DFT results

GLLB-SC run on ordered Ga0.75Al0.25N (Pm), at 20 GPa finished: hole eff. mass (directional harmonic avg.) = 0.553 m₀
DFT (r2SCAN) run on La2TaSbO8 (Cm) (remark: doubtful) finished: hole eff. mass (directional harmonic avg.) = 2.259 m₀